Within revPBE+D3(BJ), NaLiCl2 (P4/mmm) (remark: doubtful) is found to have a highest zone-centre vibration of the computed cell of 281.1 cm⁻¹. Within PBE+U, smithsonite (ZnCO3) (R-3c) is found to have a highest zone-centre vibration of the computed cell of 1370 cm⁻¹. Within PBEsol, Zn2SnGeP4 (I-4, No. 82) is found to have a highest zone-centre vibration of the computed cell of 367.1 cm⁻¹ and an energy of mixing from ZnSnP2 and ZnGeP2 in the I-42d structure of 6.349 meV/atom. Within GFN1-xTB (tight binding), CuPt-ordered Ga2PAs (R3m) is found to have a highest zone-centre vibration of the computed cell of 333.7 cm⁻¹. gallium aluminum oxide (GaAlO3) (R32, No. 155) was studied in PBEsol, where its highest zone-centre vibration of the computed cell equals 699.8 cm⁻¹. HfZrSi2SeS (P4mm, No. 99) was studied in PET-OMAD-S (machine-learned potential), where its highest zone-centre vibration of the computed cell equals 383.4 cm⁻¹ and its energy of mixing from HfZrSi2S2 and HfZrSi2Se2 in the P4mm structure equals 10.52 meV/atom. Within AM05, aluminum gallium phosphide (AlGaP2) (P-4m2, No. 115) is found to have a highest zone-centre vibration of the computed cell of 440.6 cm⁻¹ and an energy of mixing from AlP and GaP in the F-43m structure of 3.748 meV/atom. γ-copper(I) bromide was studied in PBE, where its highest zone-centre vibration of the computed cell equals 150.7 cm⁻¹. A two-dimensional (2D) nanosheet of B4C2SeS was studied in LDA, where its highest zone-centre vibration of the computed cell equals 1023 cm⁻¹. rock-salt GaN (Fm-3m) was studied in PBEsol, where its highest zone-centre vibration of the computed cell equals 566.9 cm⁻¹. Ba4SeS7 (P1, No. 1) was studied in r2SCAN, where its highest zone-centre vibration of the computed cell equals 476.7 cm⁻¹ and its energy of mixing from BaSe2 and BaS2 in the C2/c structure equals 5.520 meV/atom. Within PET-OMat-S (machine-learned potential), Mg3ZnCd6In6 (P1) is found to have a highest zone-centre vibration of the computed cell of 172.5 cm⁻¹.